- amorphous SiO2 surface with an OH density of 4.1 nm⁻², reaction Mo(CO)6 → Mo(CO)5* + CO at a full inhibitor layer of HCOOH (bound by HCOOH + OH* → CHO2* + H2O; 4.1 per nm²), less one molecule per cell,, 1.45 nm² cell: r2SCAN+rVV10 (remark: not checked against measurements; one patch of a glass that a learned potential made; the slab has a lower form) apparent barrier (transition state vs. separated reactants) 0.98 eV, Ea from the adsorbed state 1.86 eV, transition-state energy difference between the inhibited and uninhibited surfaces (inhibited − uninhibited, each at its best site) 0.60 eV, energy change of reaction from isolated reactants to adsorbed products 0.79 eV, reaction energy to the fully separated products, referenced to the separated reactants 0.92 eV
- amorphous Si3N4 with 4.3 NH2 and 4.3 NH per nm², reaction RuO4 → RuO4* (in which the surface's Si-N bond parts) at a full inhibitor layer of butyltrihydroxysilane (bound by Si(nBu)(OH)3 + NH2* → SiC4H11O3* + NH3; 3.4 per nm²), less one molecule per cell,, 1.16 nm² cell: HSE06-D3(BJ)//r2SCAN+rVV10 (remark: not checked against measurements; a structure isn't fully relaxed; from a constrained structure, not a true saddle; its edge-sharing tetrahedra may be unusually reactive; one patch of a glass that a learned potential made; other bonds change too; the reference layer relaxed to a lower form; the slab has a lower form) apparent barrier (transition state vs. separated reactants) 2.47 eV, Ea from the adsorbed state 3.28 eV, transition-state energy difference between the inhibited and uninhibited surfaces (inhibited − uninhibited, each at its best site) 1.91 eV